Calculated properties

formula; case; functional; remark; result
Hf in place of one Al atom 5.7 Å below the Al-terminated NiAl(100) surface; -; BEEF-vdW on rescaled rev-vdW-DF2 geometries; "the same calculation in rev-vdW-DF2 missed its lab check on pure metals; the clean slab may be magnetic"; substitutional formation energy E_form (Hf supplied by solid hafnium, Al removed to solid aluminum) 0.91 eV
surface reaction Hf(CH₃)₂* + H* ⟶ Hf(CH₃)* + CH₄* on the Hf/N-terminated HfN(100) slab; -; rev-vdW-DF2; "this method missed its lab check; only an estimate, as no saddle converged"; reaction barrier referenced to the separately adsorbed reactants 1.24 eV
Si-doped BP (F-43m, 3.12% of B sites substituted, 1.3×10²¹ cm⁻³); periodic neutral impurities, r2SCAN lattice of the undoped host, spin-orbit coupling neglected; r²SCAN; the same calculation in HSE06 missed its lab check; "electron optical mass (pristine host, rigid-band model, same carrier concentration) 0.414 mₑ; unscreened ħω_p (undoped host, rigid bands, same electron concentration) 2.11 eV"
reaction Co(CH3N(CH2)CH2CH2N(CH3)CH3)* → Co* + CH3N(CH2)CH2CH2N(CH3)CH3* on Al/Co-terminated CoAl(110) precovered with 2.2 I per nm²; A = 0.91 nm²; rev-vdW-DF2; "this method missed its lab check on clean surfaces' barriers; the barrier may be too high, as the path starts above the reactants' lowest state; only an estimate, as no saddle converged"; "E_TS − E_IS, with the adsorbed reactant as initial state 1.57 eV; activation energy of the reverse reaction from the separately adsorbed products 1.09 eV"
a-In-Zn-O (cation ratio In:Zn = 2:1); "O atom (bonded to 3 In; 2.75 Å from the defect) at interstitial H (charge -1; as H on metal; nearest metals Zn at 1.7 Å, In at 2.1 Å, In at 3.0 Å, Zn at 3.3 Å and In at 3.9 Å)"; r²SCAN; "not checked against measurements; a learned potential made the glass; usually not the lowest form at this charge; without the cell's charged background, about 0.2 eV higher per unit of positive charge; with the core hole its sign may differ"; "initial-state O 1s binding energy relative to the average for oxygen in the defect-free film -0.64 eV; change in the atom's initial-state O 1s binding energy on introducing the defect -0.15 eV"
added Rh atom in a-MgSiO₃; q = 0, ensemble mean over amorphous models, lowest-energy site in each; HSE06 on r2SCAN geometries; "not checked against measurements; a learned potential made the glass; the glass settled further in some cells"; solution energy relative to a free Rh atom -1.65 eV
V_O + F near the interface of a-HfO₂ on a-Al₂O₃; 5.0 Å from interface 1 on the amorphous Al₂O₃ side; HSE06; "one site in one model; includes a wider rearrangement of the stack; a lower state of another sort isn't counted; an unsure charge correction; a lower structure may be missing; not checked against measurements"; "E_b (positive if bound) vs. interstitial F 5.5 Å into amorphous Al₂O₃, E_F at the valence band maximum of amorphous HfO₂ 2.38 eV; energy to release F to an interstitial site 5.5 Å into amorphous Al₂O₃, Fermi level at mid-gap of amorphous HfO₂ 2.38 eV"
Te-I; Cl_Te defect; HSE06; "an unsure finite-size correction; spin-orbit coupling matters here, and is left out; a charge may not be stable; this method missed its lab check"; "(+/0) charge transition level below the CBM 0.22 eV; (0/−) charge transition level below the CBM 0.14 eV"
gaseous CoH(cod)⁻; doublet, anion of: (1,5-cyclooctadiene)hydridocobalt; ωB97X-D3(BJ); -; E_ZPE 5.005 eV
bare β-Si3N4(10-10); "C atom (in CH3; bonded to 3 H, and to Si of the surface; one of 2 alike) of reacted GaMe3 (split into CH3Ga (on N) and 2 × CH3 (on Si)), coverage 0.76 per nm²"; HSE06 ΔSCF on r2SCAN+rVV10 geometries; "not checked against measurements; other products may be lower"; C 1s XPS chemical shift vs. gas-phase Ga(CH3)3 (C bonded to 3 H and Ga) 0.67 eV
hexagonal GaN; (As_N–P_N) defect complex, ground-state structure at each charge state q; HSE06; not checked against measurements; "change in defect formation energy at -1.5% volumetric strain under hydrostatic deformation, charge state +1, Fermi level at the VBM 577 meV; change in defect formation energy at +1.5% volumetric strain under hydrostatic deformation, charge state +1, Fermi level at the VBM -562 meV; strain-induced shift in formation energy under -2% in-plane biaxial strain on (001), q = +1, E_F = E_VBM 1048 meV; strain-induced shift in formation energy under +2% in-plane biaxial strain on (001), q = +1, E_F = E_VBM -886 meV; strain-induced shift in formation energy for the lowest-energy defect orientation, uniaxial stress along [100], -1% strain, q = +1, E_F = E_VBM 123 meV; strain-induced shift in formation energy for the lowest-energy defect orientation, uniaxial stress along [100], +1% strain, q = +1, E_F = E_VBM -185 meV"
Zn substituting for Cu at the Σ5 (310)[001] symmetric tilt grain boundary in θ-CuAl₂; solute coverage of one atom per 0.91 nm²; r²SCAN; not checked against measurements; segregation energy at the most stable site, relative to a substitutional site in bulk CuAl₂ (negative = favorable segregation) -0.02 eV
hydroxylated anatase TiO₂(001) with 4.7 terminal OH/nm²; "reaction (O)2Ti(OiPr)2* + H2O → (O)2Ti(OH)(OiPr)* + iPrOH (co-reactant's ligand exchange; following O-H* + Ti(OiPr)4 → O-Ti(OiPr)3* + iPrOH and then O-H* + O-Ti(OiPr)3* → (O)2Ti(OiPr)2* + iPrOH; the grafted Ti is bonded to two O of the surface), surface supercell of 1.28 nm²"; RPBE//r2SCAN+rVV10; r2SCAN+rVV10 missed its lab check on barriers; "activation energy from the adsorbed state 0.63 eV; transition-state energy relative to the separated reactants 0.56 eV; E_a,rev (from adsorbed products) 0.37 eV; max(E_j − E_i) over all states i and later states j of the reaction path, including the desorbed state 0.63 eV"
a-ZrO₂/a-Al₂O₃ stack; "O atom (bonded to 3 Al at 1.80 to 1.85 Å; 4.0 Å from the defect's centre; 2.8 Å into the amorphous Al2O3 from the interface) at an O vacancy (charge +2; 0.5 Å into the amorphous Al2O3 from the interface) in a stack"; PBEsol ΔSCF on HSE06 geometries; "atoms' shifts narrowly missed their lab check; one small model of the interface; includes a wider rearrangement of the stack"; contribution of final-state screening to the oxygen 1s XPS shift compared with the same atom without the defect -0.25 eV
one adsorbed Cu atom on an Ag(100) substrate; -; transition-state theory on r2SCAN+rVV10; "this method missed its lab check on barriers; the prefactor is assumed, and may be tenfold off"; "exchange rate per path with a surface atom at 25 °C 10000 s⁻¹; exchange rate per path with a surface atom at 100 °C 530000 s⁻¹; exchange rate per path with a surface atom at 250 °C 4.9e+07 s⁻¹; exchange rate per path with a surface atom at 400 °C 6e+08 s⁻¹"
Se atom replacing the N of an N dangling bond backed by two Si, near the Si₃N₄ interface on polar Al₀.₂₅Ga₀.₇₅N faces; 1.8 Å into amorphous Si₃N₄ from interface 2 (N face, (0001̄), of Al₀.₂₅Ga₀.₇₅N); HISS; "one site in one model; shallow levels aren't counted"; "energetically favoured charge state with E_F at the top of the Al₀.₂₅Ga₀.₇₅N valence band 2 e; stable charge q at the Al₀.₂₅Ga₀.₇₅N conduction-band edge Fermi level position 0.00 e"
a Si dangling bond (backed by one Ge, one O and one Si) near the interface of HfO2/SiO2 on Si0.5Ge0.5(001) strained to Si; 0.7 Å into the Si0.5Ge0.5 from interface 1, the upper (001) face of Si0.5Ge0.5 against SiO2, total charge 0, reaction: Si• + NH3 → Si-NH2 + H; r2SCAN+rVV10 + transition-state theory with a kT/h prefactor; "one path at one site in one model; the released atom ends up bonded, not free; not checked against measurements"; "log10 of the zero-point-energy-corrected forward reaction frequency in Hz (s⁻¹) at 125 °C -19.2; log10 of the zero-point-energy-corrected forward reaction frequency in Hz (s⁻¹) at 400 °C -5.8; log10 of the ZPE-corrected reverse rate constant in s⁻¹ at 125 °C -4.8; log10 of the ZPE-corrected reverse rate constant in s⁻¹ at 400 °C 2.7"
amorphous Ga-Zn oxide (Ga:Zn = 5:1); "Ga atom (bonded to 5 O; 2.56 Å from the defect) at interstitial H (charge +1; as a hydroxyl; nearest metals Ga at 2.4 Å, Zn at 2.5 Å, Zn at 2.5 Å, Ga at 2.6 Å and Ga at 2.8 Å)"; LAK on r2SCAN geometries; "such values missed their lab check; a learned potential made the glass"; quadrupole interaction constant C_Q of the ⁷¹Ga nucleus -7.5 MHz
interstitial O near the a-HfO₂/a-In₂O₃ interface; 3.0 Å deep in the a-HfO₂ layer measured from interface 2, with bonds to 3 Hf and 1 O when charged 0, and to 3 Hf when charged -2; HISS; "one site in one model; the same calculation in HSE06 missed its lab check"; spacing of the (q/q−1) and (q+1/q) charge transition levels, U_eff = ε(q/q−1) − ε(q+1/q), at q = -1 -1.08 eV
conversion of aqueous [Sc(C₅H₇O₂)(H₂O)₅]²⁺ to [Sc(C₅H₇O₂)(OH)(H₂O)₃]⁺ and H⁺ accompanied by loss of one H₂O; ligand, in any protonation state: acetylacetonate; ωB97M-V/SMD//B3LYP-D4 with no outer waters and a literature proton hydration energy; "this method missed its lab check; the method's mean absolute error on like measurements is 4.1 log units"; "−log₁₀ K_a (T = 25 °C) 0.3; standard Gibbs free energy change for the reaction at 25 °C 1.9 kJ/mol"
amorphous phase of In-Ga-Zn-O with 3:2:1 cation stoichiometry; O atom (bonded to 3 In and 1 Ga at 1.83 to 2.29 Å), non-defective cell, melt-quench realization 3; r²SCAN; "such values missed their lab check; a learned potential made the glass"; "C_Q (e²qQ/h) of ¹⁷O -3.42 MHz; quadrupolar asymmetry parameter η_Q 0.66"
vapor-phase conversion of RhCl(PF₃)₂ to Rh((CH₃)₃CNH)(PF₃)₂ by protonolysis with (CH₃)₃CNH₂ (byproduct HCl); -; ωB97X-D3(BJ); -; "reaction entropy ΔS_r (298 K, 1 bar) -32.3 J/(mol K); vibrational zero-point term in Δ_rH -12.8 kJ/mol"
InAs(110) clean surface; reaction SiH3(NiPr2) → SiH3* + NiPr2* (dissociative adsorption), surface supercell of 1.57 nm²; r2SCAN+rVV10; -; "zero-point vibrational contribution to the activation energy out of the adsorbed precursor state -0.05 eV; ZPE(TS) − ZPE(separated reactants) -0.03 eV; ZPE correction to the adsorption energy of the unreacted adsorbed state 0.01 eV; zero-point energy correction to the reaction energy from the separated reactants to the product -0.05 eV"
freestanding (110)-oriented film of rocksalt AlN (Fm-3m, 10 cation layers thick); (2×2) cell, 2 H₂O(ads)/46 Å² on each side; LDA on r2SCAN+rVV10 geometries; not checked against measurements; "total energy referenced to the bulk P63mc wurtzite crystal and isolated H₂O molecules (T = 0 K) 233.3 meV per cation; bulk energy of the source polymorph relative to wurtzite (P63mc) 188.1 meV per cation"
HfHI₃ + H₂ → HfH₂I₂ + HI (gas-phase protonolysis); -; CCSD(T)//ωB97X-D3(BJ); the same calculation in ωB97M-V missed its lab check on transition metals' reaction enthalpies; molar reaction enthalpy Δ_rH at T = 298 K 193.2 kJ/mol
amorphous In-Ga-Zn oxide (In:Ga:Zn = 10:1:1); "O atom (bonded to 4 In; 3.44 Å from the defect) at an O vacancy (charge +2; the missing O was bonded to 2 In and 1 Zn; nearest metals Zn at 1.7 Å, In at 2.5 Å, In at 2.6 Å, In at 3.4 Å and In at 3.5 Å)"; r²SCAN; "not checked against measurements; a learned potential made the glass; without the cell's charged background, about 0.2 eV higher per unit of positive charge; with the core hole its sign may differ"; "initial-state O 1s binding energy relative to the average for oxygen in the defect-free film 0.52 eV; change in the atom's initial-state O 1s binding energy on introducing the defect 0.08 eV"
a parallel bilayer of boron phosphide in Ab Bc stacking; sites lettered from the bottom, anions in capitals; rev-vdW-DF2 with spin-orbit coupling; not checked against measurements; "valence band edge vs. the vacuum level above the top surface (at 0.97 of the way along Γ→K) -5.209 eV; VBM weight on layer 1 from the bottom 92 %; VBM weight on layer 2 from the bottom 8 %; conduction band minimum at K relative to the top vacuum level -4.429 eV; share of the CBM partial charge density in layer 1 from the bottom 1 %; share of the CBM partial charge density in layer 2 from the bottom 99 %"
monoclinic ZrO₂; (Ga_Zr–N_O) defect complex, charge +2, on the O site with 3 Zr at 2.05 to 2.16 Å, atom: Zr with 6 O at 2.03 to 2.25 Å and 1 N at 2.43 Å, 2.2 Å from the defect; r2SCAN ΔSCF; such values missed their lab check, which had only other elements; "Zr 3d binding energy shift with respect to the pristine bulk 0.30 eV; Zr 3d initial-state CLS vs. defect-free bulk 0.40 eV; final-state contribution to the Zr 3d core-level shift relative to the perfect crystal -0.10 eV"
silicon nitride wet-etch step in which two HF molecules cleave the Si-N bond of the model cluster Si(NHSiH₃)₂(NH₂)-NHSiH₃ in water; 3 additional explicit water molecules, 1 M preassociated etchant, associative pathway; PBE0-D3(BJ)/SMD//B3LYP-D4; "this method missed its lab check; the change with temperature is unreliable; ωB97M-V's Si-N barriers are far below those from measured etch rates"; log10 of the Eyring rate constant per bond (s⁻¹) at 80 °C and 1 M preassociated etchant 6.2
baddeleyite-type HfO₂; Cuᵢ defect, in the q = +1 charge state; PBEsol; -; "on-site spring constant k_min of copper in the most compliant direction 2.7 eV/Å²; Cu self-force constant in the principal direction of intermediate stiffness 11.6 eV/Å²; on-site force constant of Cu along the stiffest direction 19.6 eV/Å²"
W on the Ni site at the (011) twin boundary in MnP-type NiSi; solute coverage of one atom per 0.66 nm²; RPBE; not checked against measurements; segregation energy at the most stable site, relative to a substitutional site in bulk NiSi (negative = favorable segregation) -0.15 eV
a-In-Ga-O (cation ratio In:Ga = 1:5); "O atom (bonded to 3 Ga; 2.88 Å from the defect) at an O vacancy holding one H (charge +1; as H on metal; the missing O was bonded to 3 Ga; nearest metals Ga at 1.9 Å, Ga at 2.2 Å, Ga at 2.5 Å, Ga at 3.4 Å and Ga at 3.4 Å)"; r²SCAN; "not checked against measurements; a learned potential made the glass; includes a lasting rearrangement of the glass; without the cell's charged background, about 0.2 eV higher per unit of positive charge; with the core hole its sign may differ"; "initial-state O 1s binding energy relative to the average for oxygen in the defect-free film 0.15 eV; change in the atom's initial-state O 1s binding energy on introducing the defect 0.36 eV"